First-principles data

formula; system; theory; Bader charge of Co (ground state) [e]; Bader charge of Co (with the core hole, counting its charge) [e]; local spin moment of Co (ground state) [μB]; local spin moment of Co (with the core hole) [μB]; range of the initial-state Co 2p3/2 shifts over the like atoms (highest less lowest) [eV]
adsorbate-free Co (0001) facet; "surface Co atom (bonded to 9 Co, and to 2 C of the adsorbate; 0.2 Å above the adsorbate-free surface's top heavy atom; one of 2 alike) beside intact adsorbed benzotriazole, coverage = 1.19/nm2"; r²SCAN on r²SCAN+rVV10 geometries; 0.09; 0.00; 1.61; 0.38; 0.09